First-principles data

formula, space group, method, theoretical least direct gap [eV]
Ge(TeO3)2, P21/c, HSE06, 5.39